| Compound | Space group | Case | Method | Energy change on oxygen adsorption using the HSE06 hybrid functional with Grimme's D4 dispersion [eV] | Energy change on sulfur adsorption using the HSE06 hybrid functional with Grimme's D4 dispersion [eV] | Difference in adsorption energies ΔE_ads(O) − ΔE_ads(S) from D4-corrected HSE06 [eV] |
|---|---|---|---|---|---|---|
| monoclinic Ag2ZnSnS4 | Pc | (010) slab | the study of adsorption in HSE06+D4 (starting from r2SCAN+rVV10's structures) | 2.37 | 0.85 | 1.52 |